We ran HSE06 on the Nb₃In (110) surface [P4/mmm] (9.6-Å-thick slab) (remark: doubtful) and found that its electronic DOS in a window of about ±0.2 eV centered on the Fermi energy is 0.730 states/eV per atom.